Computed values

At the rev-vdW-DF2 level, the band of the scissor of SiH2 bonded to two Si (one mode per cell) at the reacting site before the step Si2H5* → SiH* + SiH4(g) (at two bonded surface atoms (Si-Si2H5 and Si-H)) on otherwise H-saturated Si(110) surface (1.3 nm² cell) shows a harmonic wavenumber of 881 cm-1.

At the rev-vdW-DF2 level, the band of the bend of OH bonded to Si (mixed with the motion of the slab's own bonds; Si-O stretch of OH bonded to Si; 2 modes per cell) at the reacting site before the step O-H* + RuCp2 → O-Ru(C5H5)* + CpH on alpha-cristobalite SiO₂ (101) surface carrying 4.9 × 10¹⁴ single silanols/cm² (1.6 nm² cell) (remark: such values missed their lab check in r2SCAN+rVV10) shows a harmonic wavenumber (intensity-weighted mean) of 976 cm-1.